The etch step (*O)2SiF(OH) + HF(g) → (*O)SiF2(OH) + *OH (HF breaking the Si-O back bond) on amorphous SiO2 surface with 4.1 OH nm⁻² (initial first coordination shell of one Si: F at 1.59 Å and O at 1.59, 1.61, 1.63 Å, in-plane cell area 1.45 nm²) was studied in ωB97M-V//r2SCAN+rVV10 (remark: r2SCAN+rVV10 missed its lab check on barriers; a higher saddle may lie on the way; one patch of a glass that a learned potential made; one site of one small amorphous model; the reference surface relaxed to a lower form; the surface is metastable, as it has a lower form), where its intrinsic activation energy (relative to the adsorbed reactant) equals 1.16 eV, its TS energy relative to separated reactants equals 0.44 eV and its transition-state energy relative to the final state, ETS − EFS equals 0.82 eV.
The coherent twin boundary on (111) in Al3Sc in Pm-3m (under 3% compressive strain along the plane's normal, counting the work against that constant stress) was studied in RPBE on r2SCAN geometries (remark: not checked against measurements), where its fault energy per unit area equals 31.2 mJ/m².
MoO2Cl2 adsorbed on a full inhibitor layer of pyrrole (bound by pyrrole + OH* → C4H4N* + H2O; 2.7 per nm²), less one molecule per cell, on a-Al2O3 with a surface OH coverage of 7.2 per nm² (1.11 nm² supercell) was studied in transition-state theory on rev-vdW-DF2//r2SCAN+rVV10 (remark: not checked against measurements; one patch of a glass that a learned potential made; the slab has a lower form; with estimated vibrations), where its molecular desorption activation energy from the local Arrhenius slope at 400 °C equals 0.94 eV, its log10(k_des/s⁻¹) for molecular desorption at 250 °C equals 8.2, its log10(k_des/s⁻¹) for molecular desorption at 400 °C equals 10.3 and its log10(k_des/s⁻¹) for molecular desorption at 550 °C equals 11.5.
SiH3SiH2SiH2(ads) on the mixed Si–Ti termination of C54-TiSi2(131) (unit cell edges a < b < c) was studied in optB88-vdW//rev-vdW-DF2 (remark: the same calculation in rev-vdW-DF2 missed its lab check; a bond is so stretched that an adsorbate may be little more than its pieces), where its formation energy ΔEf with respect to gaseous SiH4 and H2 equals -2.12 eV.
gaseous Al(CH2tBu)Cl2 (name: dichloro(neopentyl)aluminium) was studied in r2SCAN-D4//ωB97X-D3(BJ), where its adiabatic ionisation energy equals 8.86 eV.
Within DFT-PBEsol, the band of the symmetric B-H stretch of BH2 bonded to two Ge (one mode per cell) at the reacting site after the step BH3(g) + H* → BH2* + H2(g) (at a surface Ge atom next to Ge) on H/Si(001)-(2×1) (cell area 2.4 nm²) (remark: the product may have lower forms) is found to have an average length of the bonds undergoing the stretching vibration of 1.211 angstrom.
The magnesium–copper complex (Mg_Hf–Cu_i) in m-HfO2 (charge-state-specific ground-state geometry) was studied in DD-r2SCAN (remark: the supercell may bias an open shell's anisotropy; not checked against measurements), where its formation energy sensitivity to equibiaxial tensile strain in the (001) plane for the defect with charge 0, ∂E_form/∂ε equals -64 meV/% and its ∂E_form/∂ε for [100] uniaxial loading with free lateral relaxation, tensile strain positive, charge 0 equals -65 meV/%.
The reaction Si-Si + H2O → Si-OH + H-Si of one molecule with one Si-Si bond in hydrogenated amorphous silicon, with 10% H (modelled as H12Si108) (at one 2.45 Å bond picked for a low transition state, with the attacked Si bonded to 1 H and 3 Si, and the leaving Si to 4 Si at angles of 109°, 119° and 122° to the bond) was studied in PBE0-D3(BJ) on r2SCAN+rVV10 geometries (remark: not checked against measurements; a learned potential made the glass; some cells of the glass have a lower form), where its relative energy ΔE of the reactant complex (free gas + empty glass = 0) equals -0.44 eV.
Within r2SCAN (VASP), Pb_Ru at the ISF on the (111) plane in Ru in Fm-3m, #225 is found to have a relaxation volume at a bulk-like site far from the fault plane of 9.4 Å3.
a freestanding Hf0.5Zr0.5O2 membrane with (010) faces and 6 cation layers, derived from the centrosymmetric Pbcn polymorph (indices based on a 4.9 × 5.7 × 5.2 Å unit cell, layered Hf/Zr ordering, 2 adsorbed H2O per face, 26 Å² surface cell) was studied in r2SCAN+rVV10 (remark: not checked against measurements; it may have no barrier to the lower form; sensitive to the arrangement of H; only metastable), where its cation interlayer relaxation Δd_1,2 vs. bulk (counted from the higher-E_vac surface) equals 1.4 %, its cation interlayer relaxation Δd_2,3 vs. bulk (counted from the higher-E_vac surface) equals 0.6 %, its cation interlayer relaxation Δd_3,4 vs. bulk (counted from the higher-E_vac surface) equals 0.3 %, its cation interlayer relaxation Δd_4,5 vs. bulk (counted from the higher-E_vac surface) equals 0.5 % and its cation interlayer relaxation Δd_5,6 vs. bulk (counted from the higher-E_vac surface) equals 1.1 %.
A Zn atom (bonded to 3 O; to 4 O without the defect; 2.11 Å from the defect) at an O vacancy (charge 0; the missing O was bonded to 2 Ga and 1 Zn; nearest metals Ga at 1.1 Å, Zn at 2.1 Å, Ga at 2.8 Å, Ga at 3.0 Å and Ga at 3.2 Å) in am-InGaZnO4 was studied in HSE06 on r2SCAN geometries (remark: such values missed their lab check; a learned potential made the glass), where its ⁶⁷Zn quadrupole coupling constant (C_Q) equals 55.0 MHz.
The reaction MoCl5 → MoCl4* + Cl* at a full inhibitor layer of bis(dimethylamino)dimethylsilane (bound by SiMe2(NMe2)2 + 2 H* → SiC4H13N* + C2H7N; 2.0 per nm²) on amorphous WO3 with an OH density of 4.1 nm⁻², as a model of native W oxide (1.46 nm² supercell) was studied in HSE06-D3(BJ)//r2SCAN+rVV10 (remark: not checked against measurements; from a constrained structure, not a true saddle; one patch of a glass that a learned potential made; the reference layer relaxed to a lower form), where its Ea from the adsorbed state equals 0.40 eV.
Within r2SCAN+rVV10, polar orthorhombic (Pca21) ZrO2 with Ga on 6.25% of the cation sites and compensating vacancies on 1.56% of the O sites (stress-free, one quasi-random Zr30Ga2O63 cell, uniform polarization reversal with oxygen crossing the cation planes, through Pbcm) is found to have a mean anion travel with respect to the cation sublattice of 0.764 angstrom and an anion effective charge Z_eff averaged over its displacement of -2.01 e.
NbOI2-structured monolayer NbOCl2 (at +4% biaxial strain, uniform polarization reversal at fixed lattice, s is the path length over all atoms) was studied in r2SCAN+rVV10 (remark: not checked against measurements), where its polar displacement of the metals along the metal-oxygen chain axis at s = 0.07 Å equals 0.23 Å, its polar displacement of the metals along the metal-oxygen chain axis at s = 0.16 Å equals 0.17 Å, its polar displacement of the metals along the metal-oxygen chain axis at s = 0.24 Å equals 0.12 Å, its polar displacement of the metals along the metal-oxygen chain axis at s = 0.35 Å equals 0.04 Å and its polar displacement of the metals along the metal-oxygen chain axis at s = 0.47 Å equals 0.00 Å.
(Sc, Ta)-codoped t-HfO2 (P42/nmc) with dopants on 12.5% and 12.5% of cation sites, respectively (0 GPa, Hf24Sc4Ta4O64 quasirandom supercell, single configuration) was studied in DFT (r2SCAN) (remark: the same calculation in r2SCAN+rVV10 missed its lab check; the tetragonal cell is distorted, and is tetragonal only on average), where its mean static dielectric constant at fixed strain equals 37.5, its lowest principal static dielectric constant at constant strain equals 18.1, its intermediate principal static dielectric constant (strain-clamped) equals 41.2 and its largest principal static dielectric constant at fixed strain equals 53.2.
A metal with a share of the trapped electrons at interstitial H (charge -1; with two electrons trapped on metals) in amorphous In-Ga-Zn-O (In:Ga:Zn = 1:2:1) was studied in LAK ΔSCF on r2SCAN geometries (remark: not checked against measurements; a learned potential made the glass; without the cell's charged background, about 0.2 eV higher per unit of positive charge; some sites may ionize in a larger cell; most sites include a lasting rearrangement of the glass; most sites are probably less stable than at charge +1), where its average In 3d binding energy shift of the 5 In atoms coordinated by 3 O, with respect to the In average in the defect-free film equals -0.27 eV and its average In 3d binding energy shift of the 7 In atoms coordinated by 4 O, with respect to the In average in the defect-free film equals -0.50 eV.
Within scalar-relativistic r2SCAN, a two-atom system of uncharged Cr and Br in free space (sign convention: + for a positive Br end, state: lowest found) is found to have an electric dipole moment at an internuclear distance of 0.25 Å of -0.25 D, an electric dipole moment at an internuclear distance of 0.3 Å of 0.25 D, an electric dipole moment at an internuclear distance of 0.35 Å of 2.14 D, an electric dipole moment at an internuclear distance of 0.4 Å of 1.68 D, an electric dipole moment at an internuclear distance of 0.45 Å of 1.67 D and an electric dipole moment at an internuclear distance of 0.5 Å of 2.69 D.
Within harmonic transition-state theory on RPBE//rev-vdW-DF2, the reaction cyclo[CH(SiH3)CHCHCHCH]* → cyclo[CH(SiH2)CHCHCHCH]* + H* on Si-terminated hexagonal MoSi2(10-11) (remark: the saddle is mainly another motion than the bond's breaking) is found to have a log₁₀ of the forward rate constant kf (s⁻¹) at 200 °C of 2.3, a log₁₀ of the forward rate constant kf (s⁻¹) at 300 °C of 3.9, a log₁₀ of the forward rate constant kf (s⁻¹) at 400 °C of 5.0, a log10(k_rev/s⁻¹) at 300 °C, per site at unit coverages of 0.8 and a log10 of the reactive sticking coefficient at 300 °C of -12.8.
Within r2SCAN ΔSCF on r2SCAN+rVV10 geometries, an O atom (in C6H15O3Ti; bonded to H and Ti; accepting an H bond from O, donating an H bond to O) of the adsorbed product of the step O-Ti(OiPr)3* + H2O → O-Ti(OH)(OiPr)2* + iPrOH (earlier: Ti(OiPr)4 binds at O-H and loses OiPr as iPrOH) on hydroxylated anatase TiO2(001) slab with 4.7 terminally bound OH per nm² of surface (at a coverage of 0.78/nm²) (remark: not checked against measurements; the real surface's full reconstruction is left out; the product may have lower forms) is found to have a XPS chemical shift of O 1s vs. O bonded to 2 H in H2O(g) of -3.11 eV, an initial-state term of ΔEB(O 1s) relative to O attached to 2 H in H2O gas of 0.46 eV and a final-state effect on the O 1s core-electron binding energy shift from O bonded to 2 H in gaseous H2O of -3.57 eV.
the reaction Ta(N(CH3)2)2* → Ta(N(CH3)2)* + N(CH3)2* on Al-terminated Al3Ta(110) was studied in optB88-vdW//rev-vdW-DF2 (remark: the same calculation in rev-vdW-DF2 missed its lab check), where its forward activation barrier from the adsorbed reactant equals 1.06 eV.
An O atom (bonded to 1 In and 3 Zn; 3.01 Å from the defect) at interstitial H (charge -1; as a hydroxyl; nearest metals Zn at 2.5 Å, Zn at 2.6 Å, In at 2.7 Å, In at 2.9 Å and Zn at 2.9 Å) in amorphous In-Ga-Zn-O (In:Ga:Zn = 2:1:3) was studied in HSE06 on r2SCAN geometries (remark: such values missed their lab check; a learned potential made the glass; it may ionize in a larger cell; metals trap two of the electrons, and in HSE06 such forms are almost never as stable as charge +1), where its C_Q(¹⁷O) equals 3.99 MHz.
Within a collision-limit estimate on ωB97M-V//PBE0-D3(BJ), the gas-phase reaction ZrCp2(OiPr)2 → ZrCp2(OiPr) + OiPr (remark: not checked against measurements) is found to have a log10 of an upper bound on the high-pressure rate constant in s⁻¹ at 200 °C of -23.5, a log10 of an upper bound on the high-pressure rate constant in s⁻¹ at 300 °C of -15.8 and a log10 of an upper bound on the high-pressure rate constant in s⁻¹ at 400 °C of -10.3.
A Cl atom (in ClH7HfN3Si; bonded to Si; accepting an H bond from N) of the adsorbed product of the step Hf-N-H* + SiH2Cl2 → Hf-N-SiH2Cl* + HCl (earlier: HfCl4 binds at N-H and loses Cl as HCl, then NH3 replaces the grafted group's Cl with NH2, releasing HCl (three times)) on β-Si3N4(0001) termination carrying 6.0 NH2 + 6.0 NH per nm² (at a coverage of 0.67/nm²) was studied in r2SCAN ΔSCF on r2SCAN+rVV10 geometries (remark: not checked against measurements; the product may have lower forms), where its Cl 2p3/2 BE shift (reference: Cl attached to Si in SiH2Cl2 vapor) equals -5.49 eV, its Cl 2p3/2 XPS shift due to initial-state effects, relative to Si-bound Cl in SiH2Cl2 vapor equals -4.11 eV and its final-state relaxation contribution to the Cl 2p3/2 chemical shift from chlorine bonded to silicon in the free SiH2Cl2 molecule equals -1.38 eV.
The reaction MoCl5 → MoCl4* + Cl* at a full inhibitor layer of 1,2,4-triazole (bound by triazole → C2H3N3*; 2.6 per nm²), less one molecule per cell, on clean molybdenum (110) surface (in-plane cell area 1.54 nm², pressure of the gas 10 Pa) was studied in transition-state theory on rev-vdW-DF2//r2SCAN+rVV10 (remark: not checked against measurements; an upper limit; with estimated vibrations), where its log10 of the probability of reaction per gas-surface collision at 400 °C equals 0.0.
Within DFT (r2SCAN), a ruthenium substitutional on gallium (RuGa) in GaP (overall spin moment 2 μB when the defect charge is -1, 3 μB when it is -2) (remark: the spin is unsure; such barriers missed their lab check, and real ones can be far lower) is found to have a classical electron capture barrier at charge -1 from the configuration coordinate diagram of 0.02 eV and an Eb (Marcus), electron capture, q = -1 of 0.02 eV.
Within rev-vdW-DF2, an adlayer of NO on Si-terminated TaSi2(10-12) (1.53 nm² cell) (remark: not checked against measurements; the surface itself rearranges) is found to have an average chemisorption or physisorption energy per adsorbate at 0.7 per nm², negative if bound of -2.94 eV, an average chemisorption or physisorption energy per adsorbate at 2.6 per nm², negative if bound of -2.78 eV, an average chemisorption or physisorption energy per adsorbate at 3.9 per nm², negative if bound of -2.67 eV and an average chemisorption or physisorption energy per adsorbate at 7.9 per nm², negative if bound of -2.42 eV.
Within r2SCAN on r2SCAN+rVV10 geometries, the reaction In-O + HF → In-F + H-O of one molecule with one In-O bond in In2O3 in non-crystalline form (min. found across such bonds) (remark: the same calculation in r2SCAN+rVV10 missed its lab check on reaction energies; a learned potential made the glass; the search is unsure in glasses with a metal; the attacked bond doesn't fully break) is found to have an E(product) − E(empty glass) − E(free molecule) of -1.23 eV.